Computed values

1. atomic N on the Ni/Si-terminated NiSi(111) surface, axes b < a < c, 1.3 N atoms/nm², most stable site: rev-vdW-DF2 (remark: this method missed its lab check on pure metals) adsorption energy of N relative to gas-phase NH3 − 3/2 H2 (negative = exothermic) 0.13 eV
2. Mo3Si (space group Pm-3n), 0.2 at.% Mo-rich: r2SCAN + dilute-defect thermodynamics (remark: this method missed its lab check on diffusion in compounds; a lower path may exist; the path's top is no true saddle, so the barrier is a little low) effective activation energy for diffusion via the Si interstitial at 300 °C (formation + migration) 8.45 eV
3. H-covered Si(001)-2×1, band of the Si-H stretch of SiH bonded to three Si (one mode per cell) at the reacting site after the step BH3(g) + H* → BH2* + H2(g) (at a surface Ge atom next to Si), 2.4 nm² cell: DFT (PBEsol) (remark: not checked against measurements; the product may have lower forms) out-of-plane IR intensity per cell 8.6 km/mol
4. SiO2 on Si(001), Si atom (bonded to 1 O at 1.68 Å and 3 Si at 2.33 to 2.58 Å; 1.4 Å from the defect's centre; 0.7 Å into the Si from the interface) at an O vacancy (charge 0; 0.3 Å into the Si from the interface) in a stack: PBEsol ΔSCF on HSE06 geometries (remark: atoms' shifts narrowly missed their lab check; one small model of the interface; the frozen core made Si's shifts 12% too large in test molecules) Si 2p binding energy shift with respect to the same atom without the defect -0.64 eV, Si 2p binding-energy shift excluding final-state screening, vs. the same atom with no defect -0.17 eV, core-hole screening contribution to the Si 2p shift with respect to the same atom in the absence of the defect -0.47 eV
5. reaction AlH(OH)2⁺(g) → AlH(OH)(g) + OH⁺(g): ωB97M-V//ωB97X-D3(BJ) (remark: not checked against measurements; a structure keeps a stray imaginary mode) ΔE of dissociation at 0 K 7.86 eV
6. HfClBr3⁻(g) → HfBr3⁻(g) + Cl(g): ωB97M-V//ωB97X-D3(BJ) (remark: not checked against measurements) ΔE of dissociation at 0 K 5.16 eV
7. clean (111) surface of copper, surface Cu atom (bonded to 9 Cu, and to N of the adsorbate; 0.1 Å above the adsorbate-free surface's top heavy atom; one of 3 alike) beside intact adsorbed NO, 1.14 nm⁻² coverage: r2SCAN on r2SCAN+rVV10 geometries Bader charge on Cu in the ground state 0.15 e, atoms-in-molecules (AIM) charge on Cu with the core vacancy present and its charge counted 0.61 e
8. reaction HF + Si(OSiH3)3(NHSiH3) → SiF(OSiH3)3 + SiH3(NH2) in aqueous solution, 1 molar in pure water, molecules treated as undissociated, explicit solvent omitted: ωB97M-V/SMD//B3LYP-D4 (remark: checked against only a few measurements; the continuum hydrates HF too weakly) G(products) − G(reactants) at 25 °C -66.6 kJ mol⁻¹, reaction electronic energy -57.2 kJ mol⁻¹
9. third intermediate in the aqueous cleavage of the Ge-O bond of Ge(OH)3-OSiH3 (a cluster model of SiGe's oxide) by water, 3 further explicit waters, in pure water, associative path; at this point: adduct: ωB97M-V/SMD//B3LYP-D4 Ge–O(leaving group) Wiberg bond index 0.36, intrinsic atomic orbital (IAO) charge on the Ge center 1.74 e, leaving O atom charge (IAO) -0.84 e
10. a-InZnO (In:Zn = 1:3), O atom (neighbours Zn at 1.94 Å (which has 4 O), Zn at 1.96 Å (3 O), In at 2.20 Å (5 O), Zn at 2.21 Å (5 O); 2.81 Å from the defect) at an O vacancy (charge +1; the missing O was bonded to 1 In and 3 Zn; nearest metals Zn at 1.9 Å, Zn at 2.0 Å, Zn at 2.1 Å, In at 2.2 Å and Zn at 3.1 Å): LAK on r2SCAN geometries (remark: not checked against measurements; a learned potential made the glass; it may ionize in a larger cell; this form is never the stable one in HSE06) isotropic hyperfine interaction constant of the ¹⁷O nucleus -48.5 MHz, smallest-magnitude principal component of the oxygen-17 hyperfine interaction -38.4 MHz, oxygen-17 principal hyperfine parameter A of intermediate magnitude -38.5 MHz, ¹⁷O hyperfine coupling A_zz (largest-magnitude principal value) -68.5 MHz
11. zinc-blende GaAs, arsenic vacancy, charge +2, spin 1/2, about C3v symmetry, nucleus: Ga with 4 As at 2.45 to 2.49 Å, 3.84 Å from the atom with the most spin, mean of 6 alike: hybrid DFT (HSE06) (remark: this charge is never the stable one; the isotropic part lacks core polarization) ⁶⁹Ga A-tensor eigenvalue of least magnitude 30.1 MHz, middle principal value of A(⁶⁹Ga) by magnitude 30.8 MHz, largest-magnitude principal value of the ⁶⁹Ga hyperfine tensor 35.0 MHz
12. gaseous NiO⁺, cation of: nickel monoxide: ωB97M-V//ωB97X-D3(BJ) spin multiplicity of the lowest electronic state 4
13. alpha-quartz SiO2, oxygen vacancy adjacent to magnesium on the silicon site, charge -2, atom: O with 1 Si at 1.55 Å and 1 Mg at 1.90 Å, 1.9 Å from the defect: PBEsol ΔSCF on r2SCAN geometries (remark: such values missed their lab check) O 1s core-level shift relative to the perfect crystal -4.23 eV
14. interstitial O in amorphous InGaZnO4 of low density (4.75 g/cm³), at a site where it rests at charge 0 as a peroxide ion, with O bonded to In at 2.17 Å, In at 2.25 Å, and O bonded to Zn at 2.09 Å, In at 2.16 Å: HSE06 (relaxed in HSE06) (remark: a learned potential made the glass; not checked against measurements, and a related check on crystals missed; one site in one model; includes a lasting rearrangement of the glass) U_eff -0.92 eV
15. gas-phase dissociative electron attachment e⁻ + Ir(MeCp) → Ir⁻ + MeCp: r2SCAN-D4//ωB97X-D3(BJ) (remark: not checked against measurements) 0 K thermochemical threshold energy 1.40 eV
16. amorphous Al2O3 with 7.2 OH/nm², reaction SiMe(NMe2)3 → SiMe(NMe2)2* + NMe2* (SiMe(NMe2)3 = tris(dimethylamino)(methyl)silane), simulation cell cross-section 1.11 nm²: optB88-vdW//r2SCAN+rVV10 (remark: r2SCAN+rVV10 missed its lab check on barriers; a lower path may exist; one patch of a glass that a learned potential made; the slab has a lower form) E_a from the adsorbed state 1.77 eV, ΔE‡ relative to the separated reactants 0.48 eV